| compound | space group | method | near-Fermi-level density of states (DOS, window half-width ≈ 0.4 eV) [states/eV per atom] |
|---|---|---|---|
| monoclinic MnAlB | P2/m | r²SCAN | 0.415 |
| tetragonal LaIrSiN | P4/nmm | optB88-vdW | 0.317 |